La6RuIrAu2 (P2_1/c, #14) by r2SCAN → DOS(E_F) (with SOC) 0.82 per eV per atom
RbBiGeO4 (P2_1/m, #11) by r2SCAN + spin-orbit coupling → energy separation of the spin-split valence bands 0.00 meV, k-linear spin-splitting coefficient of the valence band 0.00 eV Å, conduction-band spin splitting Δ_c 0.00 meV, linear spin-splitting coefficient of the conduction band 0.00 eV Å